First-principles data

single interstitial In atom in a-Ni₅₀Zr₅₀, relaxed from the largest voids, mean over sites by DFT (r2SCAN) (remark: a learned potential made the glass) => q_Bader(In) at the energy minimum -0.53 e, QTAIM atomic volume of In at the equilibrium position 21.9 Å³, on-site magnetic moment of indium in its relaxed configuration 0 μ_B, shortest interatomic distance from In after relaxation 2.58 Å
divanadium nitride (No. 162), In interstitial by DFT (r2SCAN) => net Bader charge of indium -0.78 e, μ(In) 0 μ_B, relaxation volume ΔV_rel 24.0 Å³, shortest indium-vanadium distance 2.37 Å
iridium monosilicide (No. 62), vacancy-assisted In migration, on Si's site, paired with a vacancy of Si, axes b < a < c by DFT (r2SCAN) => net atomic charge of In from Bader analysis, lowest-energy state 0.82 e, m_In, lowest-energy state 0 μ_B, defect-induced volume change upon relaxation, lowest-energy state 4.1 Å³, shortest In-Ir distance in the lowest-energy state 2.62 Å, shortest In-Si distance in the lowest-energy state 2.72 Å
dinickel silicide (No. 62), In atom occupying a Si lattice site by DFT (r2SCAN) => net Bader charge of indium 0.52 e, μ(In) 0 μ_B, relaxation volume ΔV_rel 9.3 Å³, shortest indium-nickel distance 2.45 Å, shortest indium-silicon distance 3.09 Å